Simulation summary

With r2SCAN, we obtain for the (110) surface of InGaTe3 (Cc) (remark: may be polar) a surface energy σ of 0.4 J m⁻².
With r2SCAN+rVV10, we obtain for cubic ordered Mg0.75Zn0.25Te (P-43m, no. 215) a magnetization M of 0.0 μB per atom.
With HSEsol, we obtain for tetragonal MgSnP2 (I-42d, no. 122) an ε_∞ of 7.86, a lowest optical phonon frequency ω_opt(Γ) of 89 cm⁻¹ and a frequency of the highest optical mode at the Γ point (LO–TO splitting included) of 397 cm⁻¹.
Calculations on Cu3SbTe4 (I-42m) with r2SCAN+rVV10 yield a magnetization M of 0.0 μB per atom.
Calculations on rhombohedral ZnGaAsTe (R3m, no. 160) with HSE06+D3 yield a calculated min. direct gap of 0.90 eV, a calculated E_g (with SOC) of 0.64 eV, a ρ of 5.69 g/cm3 and an E_hull (compound itself excluded from the hull) of 58 meV per atom.
Calculations on orthorhombic Sr3In8Sn3 (Immm, no. 71) with r2SCAN+rVV10 yield a magnetization M of 0.0 μB per atom.
With HSE06, we obtain for InGeSe (R-3m) a magnetization M of 0.0 μB per atom.
Calculations on Y3MnCo8 (R3m) with r2SCAN yield a highest magnetic moment on any atom of 3.96 Bohr magnetons, a saturation magnetic polarisation J_s of 0.94 T, an absolute value of the spin polarization at E_F of 56 % and an energy advantage of parallel spin alignment over the best alternative arrangement of 20 meV per magnetic atom.